Simulation summary

crystal & space group & case & method & theoretical VBM–CBM gap [eV] \\
\hline
Ba2TlSbO6 & Fm-3m & -1.5% biaxial strain in the (001) plane & r2SCANh & 1.22 \\